Computed values

compound, system, functional, distance from the phosphorus centre to a ligand carbon atom [Å], P–N distance [Å], angle between two P–C bonds [°], carbon–phosphorus–nitrogen angle [°]
gaseous PMe2(NiPr2), name: (diisopropylamino)dimethylphosphine, ωB97X-D3(BJ), 1.840, 1.691, 99, 104